Task: estimate the PBE0-D3(BJ) result for the gas-phase reaction MoF3 → MoF2 + F.
Answer: BDE_298 517.1 kJ/mol and ΔS_rxn at 298 K and 1 bar 138 J/(mol K)

Q: What does CCSD(T)//PBE0-D3(BJ) give for the gas-phase reaction AlCl2(OtBu) → AlCl(OtBu) + Cl (remark: not checked against measurements)?
A: The BDE_298 is 486.5 kJ/mol.

Q: What does ωB97M(2)//PBE0-D3(BJ) give for the gas-phase reaction Ti(SiMe3)Cl3 → TiCl3 + SiMe3 (remark: not checked against measurements)?
A: The BDE_298 is 192.4 kJ/mol.

Q: What does ωB97M(2)//PBE0-D3(BJ) give for the gas-phase reaction AlCl2(Me-amd) → AlCl2 + Me-amd (Me-amd: N,N'-dimethylacetamidinato) (remark: not checked against measurements)?
A: The BDE_298 is 520.6 kJ/mol.

Task: estimate the ωB97M-V//PBE0-D3(BJ) result for the gas-phase reaction InH2(OMe) → InH2 + OMe (remark: not checked against measurements).
Answer: BDE_298 322.6 kJ/mol, Gibbs free energy of reaction at 298 K and 1 bar 278 kJ/mol, Gibbs free energy of reaction at 500 K and 1 bar 247 kJ/mol and Gibbs free energy of reaction at 700 K and 1 bar 217 kJ/mol

Task: estimate the ωB97M(2)//PBE0-D3(BJ) result for the gas-phase reaction GeMe3(NEt2) → GeMe2(NEt2) + Me.
Answer: BDE_298 327.7 kJ/mol

Q: What does r2SCAN-D4//PBE0-D3(BJ) give for the gas-phase reaction MoF2Cl3 → MoFCl3 + F?
A: The BDE_298 is 371.4 kJ/mol.

Task: estimate the ωB97M-V//PBE0-D3(BJ) result for the gas-phase reaction Sc(NMe2)3 → Sc(NMe2)2 + NMe2 (remark: not checked against measurements).
Answer: BDE_298 365.5 kJ/mol, Gibbs free energy of reaction at 298 K and 1 bar 308 kJ/mol, Gibbs free energy of reaction at 500 K and 1 bar 268 kJ/mol and Gibbs free energy of reaction at 700 K and 1 bar 229 kJ/mol

Task: estimate the ωB97M(2)//PBE0-D3(BJ) result for the gas-phase reaction WCl5(NH2) → WCl4(NH2) + Cl.
Answer: BDE_298 189.4 kJ/mol

Q: What does ωB97M-V//PBE0-D3(BJ) give for the gas-phase reaction BiI → Bi + I (remark: not checked against measurements; spin-orbit coupling is treated only roughly)?
A: The BDE_298 is 189.8 kJ/mol, the Gibbs free energy of reaction at 298 K and 1 bar is 162 kJ/mol, the Gibbs free energy of reaction at 500 K and 1 bar is 142 kJ/mol and the Gibbs free energy of reaction at 700 K and 1 bar is 123 kJ/mol.

Task: estimate the r2SCAN-D4//PBE0-D3(BJ) result for the gas-phase reaction Co(guan)2 → Co(guan) + guan (guan: N,N'-diisopropyl-2-dimethylamidoguanidinato) (remark: not checked against measurements; a ground state's spin is unsure).
Answer: BDE_298 394.7 kJ/mol

Task: estimate the ωB97M-V//PBE0-D3(BJ) result for the gas-phase reaction Ti(vinyl)Cl3 → TiCl3 + vinyl (remark: not checked against measurements).
Answer: BDE_298 232.7 kJ/mol, Gibbs free energy of reaction at 298 K and 1 bar 183 kJ/mol, Gibbs free energy of reaction at 500 K and 1 bar 149 kJ/mol and Gibbs free energy of reaction at 700 K and 1 bar 116 kJ/mol

Q: What does ωB97M-V//PBE0-D3(BJ) give for the gas-phase reaction YCp2(CF3) → YCp2 + CF3 (remark: not checked against measurements)?
A: The BDE_298 is 381.9 kJ/mol, the Gibbs free energy of reaction at 298 K and 1 bar is 331 kJ/mol, the Gibbs free energy of reaction at 500 K and 1 bar is 294 kJ/mol and the Gibbs free energy of reaction at 700 K and 1 bar is 259 kJ/mol.

Q: What does r2SCAN-D4//PBE0-D3(BJ) give for the gas-phase reaction Hf(MeCp)(OH)3 → Hf(MeCp)(OH)2 + OH (remark: not checked against measurements)?
A: The BDE_298 is 504.5 kJ/mol.

Task: estimate the r2SCAN-D4//PBE0-D3(BJ) result for the gas-phase reaction ZnMe(nBu) → ZnMe + nBu (remark: the same calculation in ωB97M-V missed its lab check).
Answer: BDE_298 263.3 kJ/mol

Q: What does ωB97M(2)//PBE0-D3(BJ) give for the gas-phase reaction YBr2 → YBr + Br (remark: not checked against measurements)?
A: The BDE_298 is 418.8 kJ/mol.

Task: estimate the ωB97M-V//PBE0-D3(BJ) result for the gas-phase reaction LuF3 → LuF2 + F (remark: not checked against measurements).
Answer: BDE_298 627.8 kJ/mol, Gibbs free energy of reaction at 298 K and 1 bar 589 kJ/mol, Gibbs free energy of reaction at 500 K and 1 bar 561 kJ/mol and Gibbs free energy of reaction at 700 K and 1 bar 533 kJ/mol

Q: What does ωB97M-V//PBE0-D3(BJ) give for the gas-phase reaction AgCl(py) → AgCl + pyridine (py: pyridine) (remark: not checked against measurements)?
A: The BDE_298 is 123.9 kJ/mol, the Gibbs free energy of reaction at 298 K and 1 bar is 80 kJ/mol, the Gibbs free energy of reaction at 500 K and 1 bar is 48 kJ/mol and the Gibbs free energy of reaction at 700 K and 1 bar is 17 kJ/mol.

Q: What does r2SCAN-D4//PBE0-D3(BJ) give for the gas-phase reaction Mg(tBu)Cl → MgCl + tBu (remark: not checked against measurements)?
A: The BDE_298 is 166.0 kJ/mol.

Q: What does r2SCAN-D4//PBE0-D3(BJ) give for the gas-phase reaction TeH(CF3) → TeH + CF3 (remark: spin-orbit coupling is treated only roughly)?
A: The BDE_298 is 197.2 kJ/mol.

Q: What does ωB97M-V//PBE0-D3(BJ) give for the gas-phase reaction RhCp(C2Me2)(CO) → RhCp(CO) + butyne (C2Me2: 2-butyne, butyne: 2-butyne) (remark: not checked against measurements; a ground state's spin is unsure)?
A: The BDE_298 is 172.2 kJ/mol, the Gibbs free energy of reaction at 298 K and 1 bar is 121 kJ/mol, the Gibbs free energy of reaction at 500 K and 1 bar is 86 kJ/mol and the Gibbs free energy of reaction at 700 K and 1 bar is 51 kJ/mol.

Q: What does r2SCAN-D4//PBE0-D3(BJ) give for the gas-phase reaction InMe2(CH2Ph) → InMe2 + CH2Ph (remark: not checked against measurements)?
A: The BDE_298 is 190.7 kJ/mol.

Task: estimate the r2SCAN-D4//PBE0-D3(BJ) result for the gas-phase reaction SiH3(OH) → SiH2(OH) + H.
Answer: BDE_298 367.7 kJ/mol

Task: estimate the ωB97M-V//PBE0-D3(BJ) result for the gas-phase reaction Ca(mmp)2 → Ca(mmp) + mmp (mmp: 1-methoxy-2-methyl-2-propoxo) (remark: not checked against measurements).
Answer: BDE_298 467.7 kJ/mol, Gibbs free energy of reaction at 298 K and 1 bar 409 kJ/mol, Gibbs free energy of reaction at 500 K and 1 bar 365 kJ/mol and Gibbs free energy of reaction at 700 K and 1 bar 321 kJ/mol

Task: estimate the ωB97M-V//PBE0-D3(BJ) result for the gas-phase reaction Zr(MeCp)(OEt)3 → Zr(MeCp)(OEt)2 + OEt (remark: not checked against measurements).
Answer: BDE_298 442.4 kJ/mol, Gibbs free energy of reaction at 298 K and 1 bar 383 kJ/mol, Gibbs free energy of reaction at 500 K and 1 bar 340 kJ/mol and Gibbs free energy of reaction at 700 K and 1 bar 298 kJ/mol

Q: What does PBE0-D3(BJ) give for the gas-phase reaction FeI → Fe + I (remark: a ground state's spin is unsure)?
A: The BDE_298 is 224.8 kJ/mol and the ΔS_rxn at 298 K and 1 bar is 93 J/(mol K).

Task: estimate the ωB97M-V//PBE0-D3(BJ) result for the gas-phase reaction Pt(nacnac)2 → Pt(nacnac) + nacnac (nacnac: N,N'-dimethyl-2,4-pentanediiminato) (remark: not checked against measurements).
Answer: BDE_298 404.8 kJ/mol, Gibbs free energy of reaction at 298 K and 1 bar 322 kJ/mol, Gibbs free energy of reaction at 500 K and 1 bar 266 kJ/mol and Gibbs free energy of reaction at 700 K and 1 bar 212 kJ/mol

Task: estimate the r2SCAN-D4//PBE0-D3(BJ) result for the gas-phase reaction Si(OH)4 → Si(OH)3 + OH (remark: not checked against measurements).
Answer: BDE_298 547.7 kJ/mol

Q: What does CCSD(T)//PBE0-D3(BJ) give for the gas-phase reaction GaH2F → GaHF + H (remark: not checked against measurements)?
A: The BDE_298 is 335.6 kJ/mol.

Task: estimate the ωB97M(2)//PBE0-D3(BJ) result for the gas-phase reaction HfCl4(NCMe) → HfCl4 + MeCN (NCMe: acetonitrile) (remark: not checked against measurements).
Answer: BDE_298 69.7 kJ/mol

Task: estimate the CCSD(T)//PBE0-D3(BJ) result for the gas-phase reaction Cr(CO)5(NH3) → Cr(CO)4(NH3) + CO (remark: the program warned about an electronic state).
Answer: BDE_298 147.1 kJ/mol

Q: What does ωB97M-V//PBE0-D3(BJ) give for the gas-phase reaction In(acac) → In + acac (acac: acetylacetonato) (remark: not checked against measurements; spin-orbit coupling is treated only roughly)?
A: The BDE_298 is 372.4 kJ/mol, the Gibbs free energy of reaction at 298 K and 1 bar is 330 kJ/mol, the Gibbs free energy of reaction at 500 K and 1 bar is 301 kJ/mol and the Gibbs free energy of reaction at 700 K and 1 bar is 273 kJ/mol.